Calculated properties

At the DD-RSH-CAM level, Te on Se's site in Ge4Se3S (space group P-1) (an ordered alloy, on the 2i site with 3 Ge neighbours at a mean 2.56 Å) shows a distance from the Te atom to its nearest neighbour, Ge (charge 0) of 2.71 Å and a displacement of the Te atom from the lattice site (charge 0) of 0.11 Å.